Computed values

With RPBE//rev-vdW-DF2, we obtain for CF$_{3}$C(O)CO* → CF$_{3}$CO* + CO* on Ir(100) (remark: not checked against measurements) a reaction energy at infinite separation of the adsorbed species of -1.71 eV.
Calculations on the reaction H2O2* → OOH* + H* on Rh(111) precovered with 9.9 CO per nm² (1.01 nm² cell) with RPBE//rev-vdW-DF2 (remark: not checked against measurements; an adsorbed state may be short-lived) yield a reaction energy at infinite separation of the adsorbed species of 0.50 eV.